Calculated properties

According to hybrid DFT (HSE06), Pd at an interstitial site in 2H-molybdenum ditelluride has a distance from the Pd atom to its nearest neighbour, Te (charge 0) of 2.52 Å.

At the ωB97M-V/SMD//B3LYP-D4 level, the aqueous cleavage of the Si-Sn bond of SiH2(OH)-SnH3 (a cluster model of SiGeSn) by F⁻ (3 further explicit waters, etchant at 1 mol/L, associative path) (remark: this method missed its lab check; the change with temperature is unreliable; rough, as its top isn't a saddle) shows a Gibbs energy barrier at 80 °C (largest rise from the reactants or any minimum reached first) of 45.1 kJ/mol and a log10 of the Eyring rate per bond in s⁻¹ (80 °C, 1 mol/L of etchant) of 6.2.

According to LAK with a full core hole on r2SCAN geometries, an O atom (neighbours Zn at 2.00 Å (which has 4 O), Zn at 2.01 Å (4 O), Zn at 2.06 Å (4 O), In at 2.06 Å (4 O); 2.26 Å from the defect) at an O vacancy (charge +2; the missing O was bonded to 2 In and 2 Zn; nearest metals Zn at 2.2 Å, In at 2.5 Å, In at 2.6 Å, Zn at 2.7 Å and Zn at 3.1 Å) in amorphous oxide of In and Zn in the atomic ratio 1:2 (remark: such values missed their lab check; a learned potential made the glass) has a shift of the onset of the O K-edge absorption (relative to the same atom without the defect) of -0.56 eV and a shift of the centroid of the O K-edge absorption (relative to the same atom without the defect) of -0.37 eV.

According to a collision-limit estimate on CCSD(T)//PBE0-D3(BJ), the gas-phase reaction Ba(Me-amd)2 → Ba(Me-amd) + Me-amd (Me-amd: N,N'-dimethylacetamidinato) (remark: not checked against measurements; the program warned about an electronic state) has a log10 of an upper bound on the high-pressure rate constant in s⁻¹ (200 °C) of -21.7, a log10 of an upper bound on the high-pressure rate constant in s⁻¹ (300 °C) of -14.4 and a log10 of an upper bound on the high-pressure rate constant in s⁻¹ (400 °C) of -9.3.

At the RPBE//r2SCAN+rVV10 level, the reaction O-H* + Co(iPr-amd)2 → O-Co(iPr-amd)* + HiPr-amd (first ligand exchange; iPr-amd = N,N'-diisopropylacetamidinato) on α-phase Al2O3(0001) surface after hydroxylation, with an areal density of bridging OH of 15.3 nm⁻² (periodic surface cell, 1.37 nm²) (remark: r2SCAN+rVV10 missed its lab check on barriers; the path ends above the lowest product, and the step's own rise may be far lower) shows an overall barrier (largest rise from any state to a later one, desorption included) of 3.10 eV.

At the LC-ωPBE level, a near-interface Ge dangling bond with three O back-bonds at GeO2/Ge(001) (3.7 Å into the amorphous GeO2 from interface 2, total charge 0, reaction: Ge• + H2O → Ge-OH + H) (remark: one path at one site in one model; the released atom ends up bonded, not free; the reactants have a lower arrangement; not checked against measurements) shows an energy of the initial state relative to the neutral dangling bond alone and H2O in the gas of -0.11 eV.

At the r2SCAN+rVV10 level, the reaction N-SiCl3* + NH2 → N-SiCl2(NH2)* + Cl (ligand's substitution by a radical; following N-H* + SiCl4 → N-SiCl3* + HCl; the grafted Si is bonded to one NH of the surface) on β-Si3N4(0001) with 6.0 NH2 and 6.0 NH per nm² (1.50 nm² cell) (remark: not checked against measurements) shows an activation barrier (from the start of the path) of 0.35 eV, a transition-state energy (relative to the separated reactants) of 0.01 eV, a reverse barrier (from the adsorbed products) of 1.26 eV and an overall barrier (largest rise from any state to a later one, desorption included) of 1.41 eV.

At the transition-state theory on r2SCAN+rVV10 level, an isolated Zn adatom on H-terminated 4H-SiC(0001) (one H per topmost Si) (remark: this method missed its lab check on barriers; a barrier under about 0.01 eV isn't resolved; the prefactor is assumed, and may be tenfold off; only a scale, as the barrier is under 3 kT) shows a rate per path of hopping in the easiest direction (25 °C) of 5.5e+12 s⁻¹, a rate per path of hopping in the easiest direction (100 °C) of 7.1e+12 s⁻¹, a rate per path of hopping in the easiest direction (250 °C) of 1e+13 s⁻¹ and a rate per path of hopping in the easiest direction (400 °C) of 1.3e+13 s⁻¹.

At the RPBE level, cadmium(II) sulfide (CdS) in #216 (under (111)[1-10] shear, all other stress components relaxed) (remark: not checked against measurements) shows an engineering shear strain at the peak stress of 35 %.

According to r2SCAN on r2SCAN+rVV10 geometries, a surface Cu atom (bonded to 8 Cu, and to Cl of the adsorbate; 0.1 Å above the adsorbate-free surface's top heavy atom) beside intact adsorbed MoO2Cl2 on bare (100)-oriented copper surface (adsorbate coverage of 0.99 per nm²) (remark: at best metastable, as a reacted form is lower) has a Bader charge of Cu (ground state) of 0.15 e and a Bader charge of Cu (with the core hole, counting its charge) of 0.64 e.

At the DFT-PBEsol level, Re_6 on the (101) face of α-cristobalite SiO2, single silanol number 4.9 OH/nm² (lowest total energy among the structures sampled, no cluster-surface reaction) (remark: the same calculation in r2SCAN+rVV10 missed its lab check; may include a change of the surface itself; rests on an intact structure that is metastable against reacting with the surface; a cluster reacted with the surface in this method) shows a binding energy per atom against isolated adatoms (positive if bound) of 5.01 eV, an energy to detach one atom as an isolated adatom of 8.40 eV, an energy per atom relative to the bulk metal of 3.43 eV, a binding energy per atom against free atoms (positive if bound) of 5.36 eV, an energy to split into adsorbed clusters of 4 and 2 atoms of 8.46 eV and an energy to split into adsorbed clusters of 3 and 3 atoms of 10.16 eV.

According to transition-state theory on PBEsol with r2SCAN+rVV10's prefactor, a single Ir adatom at a B step (with a triangular microfacet) of Os(0001) (remark: the same calculation in r2SCAN+rVV10 missed its lab check on barriers) has a rate per path of descending the step by a hop (25 °C) of 1.7e+07 s⁻¹, a rate per path of descending the step by a hop (100 °C) of 1.6e+08 s⁻¹, a rate per path of descending the step by a hop (250 °C) of 2.1e+09 s⁻¹ and a rate per path of descending the step by a hop (400 °C) of 8.8e+09 s⁻¹.

At the LC-ωPBE-D3(BJ)/SMD//B3LYP-D4 with no outer waters level, the aqueous conversion of [Mg(SO4)(OH)(H2O)4]⁻ (octahedral, singlet, ligand bound by 1 sulfuryl O) to [Mg(SO4)(OH)(H2O)3]⁻ (trigonal bipyramidal, singlet, ligand bound by 1 sulfuryl O) (balanced by liquid water; ligand, in any protonation state: sulfate) (remark: not checked against measurements) shows a standard Gibbs energy change at 25 °C of -5.9 kJ/mol.

At the r2SCAN+rVV10 level, the reaction O-GaMe2* + OH → O-GaMe(OH)* + Me (ligand's substitution by a radical; following O-H* + GaMe3 → O-GaMe2* + CH4; the grafted Ga is bonded to one O and one OH of the surface) on (010)-oriented β-Ga2O3 with a hydroxylated surface, 5.8 terminal and 5.8 bridge-bonded OH per nm² (periodic surface cell, 1.37 nm²) shows a length of the new Ga-O bond in the product of 1.92 Å.

At the r2SCAN molecular dynamics level, the recoil ejection of Mo from the surface of initially clean Mo(110) with 14.3 H atoms added per nm² (kick along the outward normal to Mo, 10 Mo-Mo and 3 Mo-H bonds to the surface, 1.08 Å below the highest atom, 0.84 nm² cell at 0 K, one trajectory at 8.582 eV recoil) shows a force pulling the Mo back (at 134.97 fs) of 0.95 eV/Å and a force pulling the Mo back (at 176.77 fs) of 0.46 eV/Å.

At the rev-vdW-DF2//r2SCAN+rVV10 level, the reaction Zr(NMe2)2* + F* + Ga(NMe2)3(g) → Zr(NMe2)3* + GaF(NMe2)2(g) at a top Zr atom (originally bonded to 6 F) on non-crystalline ZrF4 (1.39 nm^2 surface supercell) (remark: not checked against measurements; a state may be metastable; one site of one small amorphous model) shows a reaction energy of the ligand's uptake of 0.45 eV.

According to DFT (r2SCAN), migration of the N interstitial in Ta2AlC in #194 (highest-energy transition state of (001) in-plane migration, N with 2 Al and 1 Ta neighbors) has a Bader charge of N of -2.07 e and a Bader volume of N of 13.6 Å³.

At the r2SCAN on HSE06 geometries level, substitutional Ta on the Si site in zinc blende SiGe in #216 (an ordered alloy, charge 0, spin 1/2, about D2d symmetry, nucleus: Ge with 4 Si at 2.40 Å, 8.21 Å from the atom with the most spin, mean of 8 alike) shows a net spin on the atom (in its Voronoi cell) of 0.001 electrons.

According to B3LYP-D4/C-PCM, hydrolysis of the Si–O bond in SiF3-OZr(OH)3 (zirconium silicate cluster model) by water in aqueous solution (associative mechanism, in pure water, 3 extra water molecules treated explicitly) (remark: this method missed its lab check; the metal has fewer neighbors than in many solids, so may react far more easily than its film; the metal may hold too few waters; forms with a further bridge, which can be much lower, were left out) has a Gibbs energy rise at 25 °C (between the two points that set ωB97M-V's barrier) of 43.8 kJ/mol.

According to DFT-PBEsol, randomly distributed Rh_Ru substitutional defects in ruthenium metal (Ru) in #194 (N_defects/N_sites = 6.2/100) has a density of 12.7 g/cm³ and a volume change from the perfect crystal with as many sites (uncertain by 0.5 points or more) of 0.0 %.

According to hybrid DFT (HSE06), the complex formed by substitutional S on the O site and substitutional S on the O site in zinc(II) oxide (ZnO) (charge +1, spin 1/2, about Cs symmetry, nucleus: Zn with 3 O at 1.93 to 1.94 Å and 1 S at 2.34 Å, 2.34 Å from the atom with the most spin, mean of 2 alike) (remark: this charge is never the stable one; the isotropic part lacks core polarization) has an isotropic ⁶⁷Zn hyperfine coupling a of -6.70 MHz and an axial ⁶⁷Zn hyperfine coupling b (A∥ = a + 2b) of 4.46 MHz.

At the rev-vdW-DF2 level, the reaction SiH3N(CH3)2* → N(CH3)2* + SiH3* on Si-terminated tetragonal MoSi2(112) precovered with 3.6 (Cp) per nm² (cell cross-section 1.65 nm^2) (remark: this method missed its lab check on clean surfaces' barriers; the layer rearranges into a higher form than its reference, and a lower one may exist; the search may have missed a lower arrangement of the layer) shows an activation barrier from the adsorbed reactant of 1.45 eV and an energy of the transition state relative to the gas-phase reactant of 1.07 eV.

At the HSE06 ΔSCF on r2SCAN geometries level, the complex formed by substitutional Sc on the Zr site and the O vacancy in monoclinic zirconium oxide in #14 (charge -1, on the O site with 4 Zr at 2.15 to 2.27 Å, atom: O with 2 Zr at 2.03 to 2.12 Å and 1 Sc at 2.05 Å, 2.0 Å from the defect) (remark: such values missed their lab check) shows a core-level O 1s binding-energy shift (relative to the same site in the perfect crystal) of -0.47 eV and a core-level O 1s binding-energy shift (relative to the mean over O's sites in the perfect crystal) of -0.72 eV.

According to hybrid DFT (HSE06), the complex formed by substitutional C on the O site and substitutional Mg on the Hf site in HZO (HfZrO4) in #7 (polar orthorhombic phase, Hf and Zr in alternate (001) planes, charge +1, spin 1/2, on the O site with 2 Hf and 1 Zr at a mean 2.11 Å, about C1 symmetry, nucleus: Hf with 6 O at 2.10 to 2.27 Å and 1 C at 2.26 Å, 2.26 Å from the atom with the most spin) (remark: this charge is never the stable one) has a net spin on the atom (in its Voronoi cell) of 0.054 electrons, a net p spin on the atom (in its PAW sphere) of 0.001 electrons and a net d spin on the atom (in its PAW sphere) of 0.051 electrons.

According to hybrid DFT (HSE06), interstitial H near the interface of orthorhombic HfO2(100) on amorphous SiO2 (6.4 Å into the amorphous SiO2 from interface 1, bonded to 1 O at charge +1, bonded to 1 Si at charge -1) (remark: one site in one model; the H stays a proton, with its electrons on the stack's own atoms; its depth differs with its charge; this method missed its lab check) has an effective correlation energy U (charge 0) of -0.99 eV.

At the rev-vdW-DF2 level, the bond-breaking step that turns adsorbed CHC(C)N into adsorbed CHCC plus nitrogen adatom on Co/Si-terminated CoSi2(110) (remark: this method missed its lab check) shows an activation barrier from the adsorbed reactant of 1.34 eV.

At the hybrid DFT (HSE06) level, a polar-face SiO2/4H-SiC structure with one Si atom near the interface replaced by B (SiO2 on carbon-face (000-1) 4H-SiC, site in the SiC 1.5 Å away from interface 2, with 4 nearest-neighbour C) (remark: one site in one model; this method missed its lab check) shows a transition level above valence band of 4H-SiC (+1/0) of 0.71 eV, a transition level below conduction band of 4H-SiC (+1/0) of 2.42 eV, a transition level above valence band of amorphous SiO2 (+1/0) of 3.08 eV, a transition level below conduction band of amorphous SiO2 (+1/0) of 4.39 eV, a transition level above valence band of 4H-SiC (0/-1) of 0.97 eV and a transition level below conduction band of 4H-SiC (0/-1) of 2.17 eV.

At the r2SCAN+rVV10 level, a Ga DB backed by three As atoms near the GaAs(110)/HfO2 interface (1.0 Å into the GaAs from interface 2, the lower (110) face of GaAs against HfO2, total charge 0, reaction: Ga• + HCl → Ga-Cl + H) (remark: one path at one site in one model; the released atom ends up bonded, not free; not checked against measurements) shows a forward barrier of 0.17 eV, a reverse barrier of 1.24 eV and a reaction energy (final less initial state) of -1.06 eV.

According to DFT (r2SCAN), As substituting for Ga at the Ga core of a 90° Shockley partial in gallium(III) phosphide (GaP) in #216 (Burgers vector 1/6⟨112⟩, line along ⟨110⟩, glide plane (111), core structure: glide set, with the double-period reconstruction, one defect per 15.4 Å of line) (remark: this method missed its lab check in Si) has a binding energy to the dislocation (positive if they attract, charge 0) of 1.45 eV.

At the DD-PBE0 on HSE06 geometries level, the complex formed by substitutional P on the N site and a N interstitial in gallium(III) nitride (GaN) (charge 0, spin 1/2, about Cs symmetry, nucleus: Ga with 4 N at 1.91 to 1.96 Å, 4.7 Å from the atom with the most spin, mean of 2 alike) (remark: the isotropic part lacks core polarization) shows an isotropic ⁶⁹Ga hyperfine coupling a of 25.4 MHz and an axial ⁶⁹Ga hyperfine coupling b (A∥ = a + 2b) of 2.23 MHz.

According to rev-vdW-DF2 with HSE06 band edges, interstitial Ar in orthorhombic YF3 in Pnma (with the pure elements as reservoirs) (remark: a lower state may be missing; not checked against measurements) has a formation energy with Fermi level in mid gap of 5.04 eV and a most stable charge with Fermi level in mid gap of 0.00 e.

At the hybrid DFT (HSE06) level, the complex formed by a N-on-O antisite and an O-on-N antisite in disilicon dinitride oxide (Si2N2O) in #36 (charge +1, spin 1/2, about C1 symmetry, nucleus: N with 3 Si at 1.71 to 1.73 Å, 2.76 Å from the atom with the most spin) shows an isotropic ¹⁴N hyperfine coupling a of 1.51 MHz, an axial ¹⁴N hyperfine coupling b (A∥ = a + 2b) of 1.99 MHz, a quadrupole coupling eQVzz/h of ¹⁴N of -2.00 MHz, a field-gradient asymmetry η of 0.04, a net spin on the atom (in its Voronoi cell) of 0.032 electrons and a net s spin on the atom (in its PAW sphere) of 0.001 electrons.